## CaMg2Au4Al [R-3m]
DFT-r2SCAN results
lowest plasmon: 4.63 eV
width of clear window above plasmon: 0.00 eV

## Zr₆Ir₇Ga₁₆ intermetallic [Fm-3m]
DFT-r2SCAN results
lowest plasmon: 18.37 eV

## Ca₂Ir₂InSn₃ intermetallic [Cm]
DFT-r2SCAN results
lowest plasmon: 13.55 eV
width of hyperbolic range: 0.00 eV

## Zr3Au2Al [Fd-3m]
DFT-r2SCAN results
lowest plasmon: 15.11 eV